Simulation summary

Pd3Se2 [R32] was studied in r2SCAN, where its incompressibility equals 98 GPa.
Ti3H2Se3 [P-62m] was studied in r2SCAN, where its incompressibility equals 113 GPa.
MgScNb3VN6 [P6_322] was studied in PBEsol, where its incompressibility equals 279 GPa.
Fe5Be19Al5B [R3m] was studied in r2SCAN, where its incompressibility equals 144 GPa.
Within r2SCAN, TiMn7Ni8As8 [F-43m] is found to have an incompressibility of 132 GPa.
Mo3Mn2C [I4/mmm] was studied in r2SCAN, where its incompressibility equals 151 GPa.
Within r2SCAN, MnNb4Te4 [P4/m] is found to have an incompressibility of 15 GPa.
Within r2SCAN, Ba2Mn2O5 [C2] is found to have an incompressibility of 107 GPa.
rhenium dinitride [Fd-3m] was studied in r2SCAN, where its incompressibility equals 138 GPa.
Within r2SCAN+U, Na4LiMnOF5 [R3m] is found to have an incompressibility of 56 GPa.
NiSiB2O6 [C2/c] was studied in r2SCAN+U, where its incompressibility equals 221 GPa.
TiW8Mn [R-3m] was studied in r2SCAN, where its incompressibility equals 262 GPa.
Within r2SCAN, TcTe2O6 [P-42_1m] is found to have an incompressibility of 65 GPa.
K2TlBi2F10 [P2_1/c] was studied in r2SCAN, where its incompressibility equals 34 GPa.
DyMnSi [Pnma] was studied in r2SCAN, where its incompressibility equals 86 GPa.
Within r2SCAN, ScZrFe3Ge [P6_3mc] is found to have an incompressibility of 125 GPa.